We ran MACE-MPA-0 (machine-learned potential) on Ti2SrBaO6 [Fm-3m, cubic] (remark: doubtful: the cell and its end members may not have kept one structure) and found that its excess enthalpy over a mechanical mixture of I4/mcm SrTiO3 and I4/mcm BaTiO3 is 6.664 meV per atom.